Computed values

Compound	Case	Functional	Remark	Result
zincblende gallium arsenide	interstitial O atom ($\mathrm{O_{i}}$), most stable geometry for each charge state	HSE06	a charge isn't stable at this strain	ΔE$_{form}$ at ε$_{vol}$ = +1.5% (hydrostatic), q = -2, E$_{F}$ at VBM -54 meV; formation energy relative to the unstrained crystal at +2% biaxial strain in the (001) plane, most stable orientation, defect charge -2, Fermi energy at the valence band edge -357 meV; strain-induced shift in formation energy for the lowest-energy defect orientation, uniaxial stress along [110], +1% strain, q = -2, E$_{F}$ = E$_{VBM}$ -90 meV
wurtzite gallium nitride	B-on-Ga substitution (BGa), most stable geometry for each charge state	HSE06	not checked against measurements	ΔE$_{form}$ at ε$_{vol}$ = +1.5% (hydrostatic), q = +1, E$_{F}$ at VBM 116 meV; ΔE$_{f}$ (q = +1, E$_{F}$ = E$_{VBM}$) at +1% strain under uniaxial stress along [100] 108 meV